compound, space group, system, theory, result
Ba3(BO3)As, P63/mmc, -, r2SCAN meta-GGA, percent change of axes for 1 percent of volume (a) 0.21; percent change of axes for 1 percent of volume (c) 0.59
AlCrO6V2, "R3, #146", -, r2SCAN+U, volume 9.6 Å³/atom
Cs2S3, "Cmc21, #36", n-type carriers, r2SCAN with spin–orbit coupling, Seebeck coefficient at 600 K (doping 1e+18 per cm³) -574 μV/K; Seebeck coefficient at 600 K (doping 1e+19 per cm³) -377 μV/K; Seebeck coefficient at 600 K (doping 1e+20 per cm³) -190 μV/K; Seebeck coefficient at 600 K (doping 1e+21 per cm³) -56 μV/K
Ba10O24P6S, "P-3, #147", -, r2SCAN meta-GGA, formation energy -3.10 eV/atom